Computed values

When a neutral Y vacancy (VY) in a sheet of HSe2Y (simulation box of 32 atoms) is calculated with TASK, the total spin moment m_s of the cell is 1 μB and the maximum spin magnetic moment on a single atom is 0.164 μB.
When In substituting for Mg in Ca3MgO4 (Cmmm) (1 in 4) is calculated with r²SCAN+D3(BJ)-ATM, the total spin moment m_s of the cell is 1 μB and the maximum spin magnetic moment on a single atom is 0.265 μB.
When a neutral N-on-Cl antisite (NCl) in ClCuH3N (I213) (simulation box of 48 atoms) is calculated with LDA, the total spin moment m_s of the cell is 2 μB and the maximum spin magnetic moment on a single atom is 1.416 μB.
We ran r²SCAN+rVV10 on an Ir-on-Zn substitution (IrZn) in cubic O2Zn (sublattice concentration 1/8) and found that its total spin moment m_s of the cell is 1 μB and its maximum spin magnetic moment on a single atom is 0.087 μB.
When Rh substituting for In in Ni3In (P63/mmc) (1 in 6) is calculated with HSE (remark: doubtful), the total spin moment m_s of the cell is 10.44 μB.
When a neutral In-on-P antisite (site 1 of 3) in In4Al2P3As3 (P3m1) (48-atom cell) is calculated with r²SCAN+rVV10 (remark: doubtful), the total spin moment m_s of the cell is 0.139 μB and the maximum spin magnetic moment on a single atom is 0.019 μB.
When neutral interstitial H (H_{i}) in LiRbTe (P4/nmm) (simulation box of 48 atoms) is calculated with AM05, the total spin moment m_s of the cell is 1 μB.
We ran r²SCAN+D3(BJ) on a neutral S vacancy (VS) (next to 3 Hf) in HfPtS4 (P-3m1) (simulation box of 24 atoms) (remark: doubtful: the moment doesn't fit the electron count, so bands are partly filled on this k-mesh) and found that its total spin moment m_s of the cell is 1.778 μB and its maximum spin magnetic moment on a single atom is 0.255 μB.
When a Mn-on-Al substitution (MnAl) in AlGaNP (Pmn21) (25% Mn-doped) is calculated with LDA (remark: doubtful: the moment doesn't fit the electron count, so bands are partly filled on this k-mesh), the total spin moment m_s of the cell is 3.594 μB and the maximum spin magnetic moment on a single atom is 3.036 μB.
We ran r²SCAN on an Au-on-Mg substitution (AuMg) in H5MgRb3 (I4/mcm) (sublattice concentration 1/4) and found that its total spin moment m_s of the cell is 1 μB and its maximum spin magnetic moment on a single atom is 0.113 μB.
When a W-on-Mg substitution (WMg) in wurtzite MgTe (P63mc) (sublattice concentration 1/36) is calculated with LDA, the total spin moment m_s of the cell is 3.996 μB and the maximum spin magnetic moment on a single atom is 2.389 μB.
We ran r²SCAN on Be substituting for Ge in α-PbO2-type GeO2 (Pbcn) (1 in 16) and found that its total spin moment m_s of the cell is 2 μB and its maximum spin magnetic moment on a single atom is 0.449 μB.
We ran r²SCAN on the neutral Cu self-interstitial (Cu_{i}) in BeCl4Cu2 (I-42m) (simulation box of 35 atoms) and found that its total spin moment m_s of the cell is 1 μB and its maximum spin magnetic moment on a single atom is 0.155 μB.
We ran r²SCAN on a neutral Mo vacancy (VMo) in LaMo2O8Rb (P4/nnc) (simulation box of 24 atoms) and found that its total spin moment m_s of the cell is 2 μB and its maximum spin magnetic moment on a single atom is 0.352 μB.
When Sb substituting for Se in a sheet of BiSeBr (1 in 12) is calculated with rev-vdW-DF2, the total spin moment m_s of the cell is 1 μB and the maximum spin magnetic moment on a single atom is 0.140 μB.
We ran optB88-vdW on a Sn-on-Sb substitution (SnSb) (site 6 of 7) in Al6AsIn2Sb7 (P3m1) (sublattice concentration 1/28) (remark: doubtful: the moment doesn't fit the electron count, so bands are partly filled on this k-mesh) and found that its total spin moment m_s of the cell is 0.548 μB and its maximum spin magnetic moment on a single atom is 0.088 μB.